Computed values

* CoNi4Cu2 [C2/m]: WC density of states N(E) averaged over approximately E$_{F}$ ± 0.2 eV 1.191 states/eV per atom, spin polarization ratio near the Fermi energy -69.07 %, largest local magnetic moment (spin contribution) 1.717 μB
* tetragonal TaCoGe$_{2}$ [P4/nmm]: LDA E$_{form}$ -0.34 eV per atom
* triclinic C$_{10}$H$_{6}$O$_{2}$ [P-1], at p = 0.5 GPa: HSE12 computed direct gap E$_{g}$,dir 4.066 eV
* monoclinic Zr$_{2}$W$_{3}$Ni [C2], at p = 8 GPa: SevenNet-l3i5 (machine-learned potential) cell volume per atom 16.7 Å3/atom
* orthorhombic LiHTe [Pmc2$_{1}$]: PET-OMAD-S+D3(BJ) (machine-learned potential) (remark: without LO-TO splitting) highest-frequency Γ mode without LO–TO splitting 2007 cm⁻¹
* hexagonal LaFe$_{2}$Ge [P6$_{3}$/mmc]: PBEsol E$_{form}$ -0.27 eV per atom
* orthorhombic Ca$_{2}$Fe$_{2}$Cu [Immm]: HSE06 (remark: not the ground state; doubtful: it relaxed to a cell whose proportions differ from the given one's by over 8%) magnetic moment 1.18 μ_B/atom
* tetragonal Lu$_{4}$Pd$_{5}$In [P4/mmm]: r2SCAN-L (remark: doubtful: it includes the strain energy of another functional's geometry) E$_{form}$ -0.81 eV per atom
* tetragonal Y$_{2}$Pt$_{4}$ZnGa$_{3}$ [P-4m2], uniaxially strained by -1.2% along [110]: mBEEF density of states N(E) averaged over approximately E$_{F}$ ± 0.2 eV 0.394 states/eV per atom, total energy per atom referenced to zero strain 1.251 meV atom⁻¹, uniaxial tensile stress (negative in compression) -1.709 GPa
* tetragonal PbS [I4/mmm]: HSE06 power reflection coefficient at 589 nm 44.78 %, index of refraction at 589 nm 4.822, index of refraction at 193 nm 0.863, imaginary part of the refractive index at 193 nm 2.045 [observed: PbS (Fm-3m): refractive index 4 (at 1000 nm)]
* Mn2GeBr6 [C2/m]: optB88-vdW+U largest local magnetic moment (spin contribution) 4.605 μB
* tetragonal ordered HgS$_{0.8}$Te$_{0.2}$ [I-4]: PBEsol cell volume per atom 27.1 Å3/atom